formula, space group, system, theory, remark, surface formation energy [J m-2]
C2 Ga2 Mo1 Ta3(11-20), P3m1, 4.6 Å film, HISS+SOC, doubtful: it includes the strain energy of another functional's geometry, 2.72
Mo2 P4 Ta1 W1(11-20), P3m1, 6.4 Å film, hybrid DFT (HSE06), doubtful: it includes the strain energy of another functional's geometry, 2.69
Ga1 Ir2 Ni5(1 1 0), Fmmm, 6.3 Å film, DFT (r2SCAN), doubtful, 1.84
BaTlSb, P63mc, "(10-10) surface, 12.6 Å film", WC, doubtful: it includes the strain energy of another functional's geometry, 0.75
Fe4 Ni5 Pd4(1 0 0), I4/m, 4.7 Å film, DFT-PBEsol, -, 2.32
Nb4 Sn2 V1(10-11), R-3m, 8.0 Å film, hybrid DFT (HSE06), doubtful: it includes the strain energy of another functional's geometry, 2.29
ordered TlBr₀.₈I₀.₂(1 0 0), C2/m, 13.5 Å film, mBEEF, doubtful: it includes the strain energy of another functional's geometry, 0.19
Ga2 Mg1 Pt2 Zn2(11-20), R-3m, 6.5 Å film, DFT (r2SCAN), -, 1.12